DFT results

PET-MAD-S 1.6 (machine-learned potential) run on TiRh₇ (space group Fm3̄m, No. 225), (001) in-plane biaxial strain of +3% finished: average volume per atom = 14.2 Å^3/atom
SevenNet-0+D3(BJ) (machine-learned potential) run on LiAl2NbO6 (space group R3) finished: Voigt–Reuss–Hill shear modulus = 73.14 GPa, isotropic Young's modulus in the Voigt–Reuss–Hill (VRH) scheme = 188.5 GPa, elastic stiffness c11 = 267.2 GPa, elastic stiffness c12 = 122.3 GPa, elastic stiffness c13 = 81.59 GPa, elastic stiffness c33 = 241.4 GPa
BEEF-vdW run on MgCd₅S₆ (space group Cm, No. 8), (010) in-plane biaxial strain of -1.2% finished: average volume per atom = 25.7 Å^3/atom
PBEsol run on Al₂InB₂As₅ (space group Cm, No. 8) (remark: doubtful: the gap is so narrow that the bands may be inverted) finished: electron effective mass m* = 0.28 m_e
r²SCAN run on RuAl2 (space group Fddd), +0.75% uniaxial strain along [010] finished: average volume per atom = 13.8 Å^3/atom
LDA run on Pd₂Tl₃ (space group P3̄m1, No. 164) finished: formation energy from the elements = -0.18 eV per atom
PBEsol run on stannite Cu₂HgGeS₄, uniaxial strain ε = -1.5% along [110] (remark: without LO-TO splitting) finished: highest-frequency Γ mode without LO–TO splitting = 371 cm^-1
WC run on Ba2SeH2 (space group P-3m1) finished: electron effective mass m* = 0.64 m_e